Calculated properties

InSn3 in I4/mmm, No. 139 by r²SCAN => heat of formation 0.17 eV atom⁻¹
LaGa6 in Pm-3m, No. 221 by LDA => heat of formation 0.31 eV atom⁻¹
TaTiAl6 in Cmmm by GGA-PBEsol => heat of formation -0.37 eV atom⁻¹
VWC in I-4m2, No. 119 by PET-MAD-S 1.6 (machine-learned potential) => heat of formation -0.24 eV atom⁻¹
Ti4C3N in Pm-3m, No. 221 by PET-OMAD-S (machine-learned potential) => heat of formation -1.23 eV atom⁻¹
BaSn2Sb2 in P-3m1, No. 164 by LDA => heat of formation -0.40 eV atom⁻¹
BaSr2Al3Si3H3 in R3 by PET-OMAD-S (machine-learned potential) => heat of formation -0.47 eV atom⁻¹
TaAlN2 in P3m1, No. 156 by GGA-PBEsol => heat of formation -0.96 eV atom⁻¹
InGaSbP3 in P3m1, No. 156 by PET-OMAD-S (machine-learned potential) => heat of formation 0.05 eV atom⁻¹
Na3Y2LuS6 in C2/m, No. 12 by GGA-PBEsol => heat of formation -1.88 eV atom⁻¹
Cs2LiBiCl6 in Fm-3m, No. 225 by WC (remark: doubtful: it includes the strain energy of another functional's geometry) => heat of formation -1.66 eV atom⁻¹
ZrSiC2 in R3m, No. 160 by r²SCAN (remark: doubtful: it includes the strain energy of another functional's geometry) => heat of formation -0.10 eV atom⁻¹
LuScInN3 in I4mm by r²SCAN (remark: doubtful: it includes the strain energy of another functional's geometry) => heat of formation -1.38 eV atom⁻¹
TaNbRu2 in P4/mmm, No. 123 by rev-vdW-DF2 => heat of formation -0.27 eV atom⁻¹
MoTaCN in P3m1 by WC (remark: doubtful: it includes the strain energy of another functional's geometry) => heat of formation -0.72 eV atom⁻¹
C15 YPt2 by r²SCAN => heat of formation -1.19 eV atom⁻¹